Simulation summary

According to r²SCAN+rVV10, initially bare tetragonal SrTiO3(001), SrO-ended, after replacing 7.4 O per nm² by S (1.21 nm² supercell) (remark: a rebuilt layer, which a real surface needn't reach; from a provisional projection) has a mean ICOHP(S–Ti) for added S with 4 Sr and 1 Ti neighbours of -3.05 eV, an ICOBI S–Ti bond order averaged over added S with 4 Sr and 1 Ti neighbors of 0.70, a mean ICOHP of the S–Sr bonds of added S with 4 Sr and 1 Ti neighbors of -1.11 eV and an average ICOBI bond order of the S–Sr bonds of added S bonded to 4 Sr and 1 Ti of 0.15.